Calculated properties

low-cristobalite SiO₂(101) with 4.9 single silanol groups per square nanometre, reaction O-WCl4* + H2O2 → O-WCl3(OOH)* + HCl (co-reactant's ligand exchange; following O-H* + WCl5 → O-WCl4* + HCl; the grafted W is bonded to one O and one OH of the surface), 1.63 nm² cell by transition-state theory on HSE06-D3(BJ)//r2SCAN+rVV10 with a ωB97M-V cluster correction (remark: r2SCAN+rVV10 missed its lab check on barriers; a lower path may exist; the saddle may be that of another motion) => base-10 logarithm of the per-site rate (s⁻¹, per free site) of barrier crossing from the gas at 1 Torr and 300 °C 2.2, base-10 logarithm of the per-site rate (s⁻¹, per free site) of barrier crossing from the gas at 1 Torr and 400 °C 2.2, log10 of the rate coefficient in s⁻¹ for crossing the barrier out of the adsorbed state at 100 °C -1.6, log10 of the rate coefficient in s⁻¹ for crossing the barrier out of the adsorbed state at 200 °C 1.7, log10 of the rate coefficient in s⁻¹ for crossing the barrier out of the adsorbed state at 300 °C 3.8, log10 of the rate coefficient in s⁻¹ for crossing the barrier out of the adsorbed state at 400 °C 5.3
otherwise H-covered Ge(001)-2×1, reaction PCl3(g) → PCl2* + Cl* (dissociative adsorption) at the two atoms of one dimer (bare Ge and bare Ge), 2.56 nm² cell by transition-state theory on HSE06-D3(BJ)//r2SCAN+rVV10 with a ωB97M-V cluster correction (remark: r2SCAN+rVV10 missed its lab check on barriers; a higher saddle may lie on the way) => base-10 logarithm of the per-site rate (s⁻¹, per free site) of barrier crossing from the gas at 1 Torr and 300 °C 0.8, base-10 logarithm of the per-site rate (s⁻¹, per free site) of barrier crossing from the gas at 1 Torr and 400 °C 0.8, base-10 logarithm of the per-site rate (s⁻¹, per free site) of barrier crossing from the gas at 1 Torr and 500 °C 0.9, log10 of the rate coefficient in s⁻¹ for crossing the barrier out of the adsorbed state at 300 °C 5.4, log10 of the rate coefficient in s⁻¹ for crossing the barrier out of the adsorbed state at 400 °C 6.5, log10 of the rate coefficient in s⁻¹ for crossing the barrier out of the adsorbed state at 500 °C 7.3
Si(100)-(2×1), with one F on each dimer atom, etch step Br2(g) → Br (on a further Si) + Br (on a further Si), with the surface's Si-Si parted (the first reaction of Br2 near the Si-Si back bond of (*Si)SiF3; once the site has reacted with 2 F2), 1.18 nm² cell by transition-state theory on HSE06-D3(BJ)//r2SCAN+rVV10 with a ωB97M-V cluster correction (remark: r2SCAN+rVV10 missed its lab check on barriers; another bond may react more easily) => log10 reaction rate (s⁻¹ per free site, from gas, 1 Torr, 25 °C) -6.8, log10 reaction rate (s⁻¹ per free site, from gas, 1 Torr, 250 °C) -3.1, log10 reaction rate (s⁻¹ per free site, from gas, 1 Torr, 600 °C) -1.0, common logarithm of the rate coefficient in s⁻¹ for crossing the barrier from the adsorbed state at 25 °C -0.2, common logarithm of the rate coefficient in s⁻¹ for crossing the barrier from the adsorbed state at 250 °C 5.0, common logarithm of the rate coefficient in s⁻¹ for crossing the barrier from the adsorbed state at 600 °C 7.8
Si₀.₅Ge₀.₅(100)(2×1) with two Cl per dimer (one on each atom), etch step (*Ge)(*Si)GeCl2 + HCl(g) → (*Ge)GeCl3 + *SiH (HCl breaking the Ge-Si back bond; once the site has reacted with 1 HCl), at the Ge that starts bonded to Cl at 2.17, Cl at 2.18, Si at 2.41 and Ge at 2.45 Å, whose 2.41 Å bond breaks, 1.22 nm² cell by transition-state theory on HSE06-D3(BJ)//r2SCAN+rVV10 with a CCSD(T) cluster correction (remark: r2SCAN+rVV10 missed its lab check on barriers; a lower path may exist; includes the strain of a crowded layer; one random arrangement of the alloy) => log10 reaction rate (s⁻¹ per free site, from gas, 1 Torr, 25 °C) -33.1, log10 reaction rate (s⁻¹ per free site, from gas, 1 Torr, 250 °C) -17.8, log10 reaction rate (s⁻¹ per free site, from gas, 1 Torr, 600 °C) -9.5, common logarithm of the rate coefficient in s⁻¹ for crossing the barrier from the adsorbed state at 25 °C -26.5, common logarithm of the rate coefficient in s⁻¹ for crossing the barrier from the adsorbed state at 250 °C -10.3
amorphous Si₃N₄ with F and NH surface densities of 4.3 and 4.3 nm⁻², respectively, etch step (*N)2SiF2 + H(g) → (*N)SiF2• + *NH (H• breaking the Si-N back bond, from the N side; once the site has reacted with 1 HF), at a site with one Si that starts bonded to F at 1.58, F at 1.58, N at 1.72 and N at 1.74 Å, whose 1.74 Å bond breaks, 1.16 nm² cell by transition-state theory on rev-vdW-DF2//r2SCAN+rVV10 (remark: r2SCAN+rVV10 missed its lab check on barriers; a lower path may exist; its edge-sharing tetrahedra may be unusually reactive; one patch of a glass that a learned potential made; one site of one small amorphous model; semilocal DFT tends to lower or remove radicals' barriers; the surface is metastable, as it has a lower form) => log10 reaction rate (s⁻¹ per free site, from gas, 1 Torr, 25 °C) -11.1, log10 reaction rate (s⁻¹ per free site, from gas, 1 Torr, 250 °C) -4.2, log10 reaction rate (s⁻¹ per free site, from gas, 1 Torr, 600 °C) -0.5, common logarithm of the rate coefficient in s⁻¹ for crossing the barrier from the adsorbed state at 25 °C -6.2
H-saturated diamond(100)-(2×1) dimer rows, one H per dimer atom, etch step (*C)CH3 + H(g) → *C• + CH4(g) (H• breaking the last C-C back bond; once the site has reacted with 2 H2), 1.01 nm² cell by transition-state theory on HSE06-D3(BJ)//r2SCAN+rVV10 (remark: this method missed its lab check on barriers; semilocal DFT tends to lower or remove radicals' barriers) => log10 of the rate per empty site in s⁻¹ for gas-phase reactant at 1 Torr crossing the barrier at 25 °C -4.2, log10 of the rate per empty site in s⁻¹ for gas-phase reactant at 1 Torr crossing the barrier at 250 °C 0.0, log10 of the rate per empty site in s⁻¹ for gas-phase reactant at 1 Torr crossing the barrier at 600 °C 2.3